As2Ga3In2Sb3(100) [Imm2, orthorhombic], t_film = 4.3 Å
functional: HISS
electron affinity χ: 3.91 eV

Cu2SSe2Si(100) [Cmc21, orthorhombic], t_film = 17.0 Å
functional: MS-PBEl
electron affinity χ: 3.41 eV

Al2C5Si2Zr2 [R-3m, rhombohedral]
functional: HSE06 hybrid DFT
density of states within about 0.4 eV of the Fermi energy: 0.101 states/eV per atom
G_Hill: 147.4 GPa
VRH Young's modulus: 356.6 GPa
elastic stiffness coefficient c11: 427.4 GPa
elastic stiffness coefficient c12: 145.6 GPa
elastic stiffness coefficient c13: 100.5 GPa

Mg3PtGa3Ge2 [P-62m]
functional: r2SCAN+D3(BJ)
atomic volume: 17.3 Å^3/atom

YAlSn2 [P4/mmm], neutral Y-on-Sn antisite, 32-atom cell
functional: TPSS
density of states within about 0.4 eV of the Fermi energy: 0.506 states/eV per atom

ordered W0.8Mo0.2S2 [R3m, rhombohedral], neutral vacancy on the S sublattice (site 8 of 10), 45-site supercell, all Δμ = 0 relative to the elemental phases
functional: rVV10
ΔEf: 3.17 eV

In2GaP2As [Cm], (010) surface, 4.1 Å film
functional: SCAN+rVV10
ionization energy: 5.53 eV

HfSbTe [C2/m, monoclinic], neutral vacancy on the Sb sublattice, 30-site supercell, all Δμ = 0 relative to the elemental phases
functional: r2SCAN meta-GGA
ΔEf: 1.27 eV

Cu5Sn [R32]
functional: r2SCAN+SOC
density of states within about 0.4 eV of the Fermi energy: 0.280 states/eV per atom

HfZnZr4(110) [P4/mmm, tetragonal], t_film = 6.6 Å
functional: r2SCAN meta-GGA
density of states within about 0.2 eV of the Fermi energy: 1.353 states/eV per atom

Ba6RhSb2 [P31m, trigonal]
functional: DFT (PBEsol)
density of states within about 0.4 eV of the Fermi energy: 0.849 states/eV per atom

Mg4YAg [Pmma]
functional: PET-MAD-S 1.6 (machine-learned potential)
ΔHf: -0.14 eV per atom

NbPt2(100) [Immm, orthorhombic], t_film = 4.2 Å
functional: r2SCAN+SOC
vacuum work function: 4.82 eV

Ag2SeTe2(100) [C2/m, monoclinic], t_film = 6.9 Å
functional: mBEEF
density of states within about 0.2 eV of the Fermi energy: 0.625 states/eV per atom

Nb6Ta(100) [I4/mmm, tetragonal], t_film = 4.9 Å
functional: HISS
density of states within about 0.2 eV of the Fermi energy: 0.697 states/eV per atom

GaGeIr2La [P4/nmm, tetragonal], neutral native Ga interstitial, 30-atom host supercell
functional: r2SCAN meta-GGA
max. displacement of host atoms: 1.090 Å

Cs2Se4SrZn2(010) [C2/m, monoclinic], t_film = 8.4 Å
functional: DFT (PBEsol)
ionization energy: 4.04 eV

Al3Cu3Ti2 [Pmmm, orthorhombic]
functional: AM05
density of states within about 0.4 eV of the Fermi energy: 0.732 states/eV per atom

MoSi7C8 [P3m1], In substituting for Si (site 4 of 7), 4.76% In
functional: DFT (PBEsol)
density of states within about 0.4 eV of the Fermi energy: 0.162 states/eV per atom

Te [Pm-3m], Sb substituting for Te, 1 in 64
functional: SOGGA
density of states within about 0.4 eV of the Fermi energy: 0.568 states/eV per atom

Mo3Ti(110) [Fm-3m, cubic], t_film = 8.8 Å
functional: r2SCAN meta-GGA
density of states within about 0.2 eV of the Fermi energy: 0.929 states/eV per atom

NbS6Te2W3 [Cm, monoclinic], neutral vacancy on the S sublattice (site 2 of 6), 24-atom host supercell
functional: DFT-LDA
density of states within about 0.4 eV of the Fermi energy: 0.352 states/eV per atom

Ba3NiO4 [R-3c, rhombohedral], Cd replacing Ni, 1/4 substitution
functional: PBEsol+DMFT
largest local d moment surviving at long times in the paramagnet: 1.894 μ_B
largest unscreened (instantaneous) d-shell local moment: 1.935 μ_B

Mn3Cu3Se8 [R-3m]
functional: DFT (PBEsol)
density of states within about 0.4 eV of the Fermi energy: 0.571 states/eV per atom
spin polarization near the Fermi level: -10.27 %
maximum site-projected spin moment: 2.598 μ_B

InN6Sc2Y3(100) [C2/m, monoclinic], t_film = 10.0 Å
functional: TM
remark: doubtful: it includes the strain energy of another functional's geometry
E_surf: 2.59 J m-2

C4NbTaTi2 [Pmmm, orthorhombic]
functional: OFR2
density of states within about 0.4 eV of the Fermi energy: 0.283 states/eV per atom

BGeNaO4(100) [I-4, tetragonal], t_film = 12.1 Å
functional: HSEsol+SOC
electron affinity χ: 3.68 eV

InRuSc, slab model of the (10-10) surface, ~11 Å thick, indexed on the ordered crystal's axes, outermost In replaced by Si
functional: HSE06 hybrid DFT
density of states within about 0.2 eV of the Fermi energy: 0.477 states/eV per atom

AsGa2In2N3 [P3m1, trigonal]
functional: SevenNet-0 (machine-learned potential)
ΔHf: -0.03 eV per atom

Sr3Pd2Ge4 [C2/m], (110) surface, 7.8 Å film
functional: HISS
computed electronic band gap: 0.00 eV

Hf2Ta2WC5 [R-3m], neutral W vacancy, 40-atom cell
functional: DFT (PBEsol)
density of states within about 0.4 eV of the Fermi energy: 0.265 states/eV per atom

Cl6CrNaTl2(10-10) [P-3m1, trigonal], t_film = 17.9 Å
functional: r2SCAN meta-GGA
magnetic moment per atom: 0.30 Bohr magnetons per atom